When In2Al3As3Sb2 in R3m is calculated with DFT-PBE (remark: doubtful: it includes the strain energy of another functional's geometry), the formation enthalpy is -0.25 eV atom⁻¹. When Li3Ag3PAs in P3m1 (pressure: 20 GPa) is calculated with DFT-r2SCAN, the density of electronic states g(E) within roughly 0.2 eV on either side of the Fermi level is 0.067 states/eV per atom. We ran DFT-PBEsol on LiFeP in P4/nmm (-3% uniaxial strain parallel to [001]) and found that its density of electronic states g(E) within roughly 0.2 eV on either side of the Fermi level is 0.512 states/eV per atom, its elastic strain energy is 4.238 meV/atom and its applied uniaxial stress (σ > 0 for tension) is -3.443 GPa. When ordered Hf0.75Ti0.25N in Pm-3m (+0.5% uniaxial strain parallel to [111]) is calculated with SevenNet-l3i5 (machine-learned potential), the elastic strain energy is 0.232 meV/atom and the applied uniaxial stress (σ > 0 for tension) is 1.315 GPa. When ordered In0.5Ga0.5N in P-4m2 is calculated with DFT-PBE (remark: without LO-TO splitting), the ω_max(Γ) is 589 cm-1. We ran DFT (LDA) on InBN2 in P3m1 and found that its harmonic average of the effective mass of holes over crystal directions is 0.434 m_0. When KLaTi2O6 in Amm2 is calculated with DFT-HSE06, the calculated VBM–CBM gap is 3.38 eV. When AgNiP in Pnma is calculated with DFT-r2SCAN (remark: doubtful: it includes the strain energy of another functional's geometry), the formation enthalpy is -0.13 eV atom⁻¹.